Computed values

When tantalum-doped 2H-WS2 (P63/mmc) at a doping level of 7.7×10²⁰ atoms/cm³ (4.17% W-site substitution) (bulk layered compound, periodic impurities in the neutral charge state, lattice vectors from r2SCAN+rVV10 before doping, SOC off) is calculated with LAK on r²SCAN+rVV10 geometries (remark: the same calculation in HSE06 missed its lab check), the calculated change in the band gap (undoped host with as many holes in jellium) is 0.003 eV, the optical effective mass (undoped host with as many holes in jellium) is 0.777 m_e and the unscreened plasma energy (undoped host with as many holes in jellium) is 1.17 eV.